First-principles data

## MAX-phase V2GaC
r²SCAN results
Tc with μ* = 0.10: 0.27 K
Tc with μ* = 0.16: 0.00 K

## Sc4Rh7Ge6 (space group Im-3m)
r²SCAN results
Tc with μ* = 0.10: 0.13 K
Tc with μ* = 0.16: 0.00 K

## YZn3 (space group Pnma)
r²SCAN results
Tc with μ* = 0.10: 0.71 K
Tc with μ* = 0.16: 0.12 K

## Nb2Sn (space group I4/mmm)
PBEsol + spin-orbit coupling results
Tc with μ* = 0.10: 0.11 K
Tc with μ* = 0.16: 0.00 K

## Pd5SnP (space group P4/mmm)
r²SCAN results
Tc with μ* = 0.10: 0.28 K
Tc with μ* = 0.16: 0.00 K

## Hf4BiAsP2 (space group P-6m2)
r²SCAN results
Tc with μ* = 0.10: 0.00 K
Tc with μ* = 0.16: 0.00 K

## C15 TaV2
r²SCAN results
Tc with μ* = 0.10: 17 K
Tc with μ* = 0.16: 12 K

## Sr2Ca2In2N (space group I41/amd)
r²SCAN results
Tc with μ* = 0.10: 0.00 K
Tc with μ* = 0.16: 0.00 K

## ordered W0.75Mo0.25 (space group P4/mmm)
PBEsol + spin-orbit coupling results
Tc with μ* = 0.10: 0.00 K
Tc with μ* = 0.16: 0.00 K

## ScIr2In (space group P4/mmm)
PBEsol + spin-orbit coupling results
Tc with μ* = 0.10: 0.00 K
Tc with μ* = 0.16: 0.00 K

## CaZn5 (space group P6/mmm)
r²SCAN results
Tc with μ* = 0.10: 0.92 K
Tc with μ* = 0.16: 0.18 K

## BiIn3Te2 (space group I4/mmm)
PBEsol + spin-orbit coupling results
Tc with μ* = 0.10: 1.8 K
Tc with μ* = 0.16: 0.78 K

## Zr6N5 (space group C2/m)
r²SCAN results
Tc with μ* = 0.10: 6.5 K
Tc with μ* = 0.16: 2.6 K

## HfAsS (space group Immm)
r²SCAN results
Tc with μ* = 0.10: 0.00 K
Tc with μ* = 0.16: 0.00 K

## TaW (space group Imma)
r²SCAN results
Tc with μ* = 0.10: 0.26 K
Tc with μ* = 0.16: 0.00 K

## Pd5Au2In (space group I4/mmm)
r²SCAN results
Tc with μ* = 0.10: 0.00 K
Tc with μ* = 0.16: 0.00 K

## LaIrGe (space group I41md)
r²SCAN results
Tc with μ* = 0.10: 0.23 K
Tc with μ* = 0.16: 0.00 K

## Mg3Pd (space group P63cm)
r²SCAN results
Tc with μ* = 0.10: 0.19 K
Tc with μ* = 0.16: 0.00 K

## CaRhIn4 (space group Pmma)
r²SCAN results
Tc with μ* = 0.10: 0.00 K
Tc with μ* = 0.16: 0.00 K

## rock-salt YSb
PBEsol + spin-orbit coupling results
Tc with μ* = 0.10: 0.00 K
Tc with μ* = 0.16: 0.00 K

## VWMo (space group I4mm)
PBEsol + spin-orbit coupling results
Tc with μ* = 0.10: 0.00 K
Tc with μ* = 0.16: 0.00 K

## Mo6AlGe (space group Pm-3)
r²SCAN results
Tc with μ* = 0.10: 2.6 K
Tc with μ* = 0.16: 0.67 K

## LaZr2Pd9 (space group P4/mmm)
r²SCAN results
Tc with μ* = 0.10: 0.00 K
Tc with μ* = 0.16: 0.00 K

## L12 LaTl3 (space group Pm-3m)
PBEsol + spin-orbit coupling results
Tc with μ* = 0.10: 2.6 K
Tc with μ* = 0.16: 1.3 K

## Sr2PdAu3Al4 (space group P-4m2)
PBEsol + spin-orbit coupling results
Tc with μ* = 0.10: 1.1 K
Tc with μ* = 0.16: 0.33 K

## Ti8ON4 (space group P-4m2)
r²SCAN results
Tc with μ* = 0.10: 8.1 K
Tc with μ* = 0.16: 4.0 K

## ReB2-type OsB2
PBEsol + spin-orbit coupling results
Tc with μ* = 0.10: 3.3 K
Tc with μ* = 0.16: 1.2 K

## WGe2 (space group Pnma)
PBEsol + spin-orbit coupling results
Tc with μ* = 0.10: 0.00 K
Tc with μ* = 0.16: 0.00 K

## Zr3CN2 (space group P-3m1)
r²SCAN results
Tc with μ* = 0.10: 11 K
Tc with μ* = 0.16: 5.3 K

## Li8Pb3 (space group R-3m)
PBEsol + spin-orbit coupling results
Tc with μ* = 0.10: 0.16 K
Tc with μ* = 0.16: 0.00 K

## Ta4N5 (space group I4/m)
PBEsol + spin-orbit coupling results
Tc with μ* = 0.10: 7.1 K
Tc with μ* = 0.16: 3.8 K

## orthorhombic PtGe
PBEsol + spin-orbit coupling results
Tc with μ* = 0.10: 0.21 K
Tc with μ* = 0.16: 0.00 K